Simulation summary

formula & symmetry & case & functional & mean atomic volume [A^3/atom] \\
\hline
La$_4$Zr$_3$O$_{12}$ & R$\bar{3}$, rhombohedral & (10$\bar{1}$0) biaxial strain, ε = -0.8% & DFT-PBE & 14 \\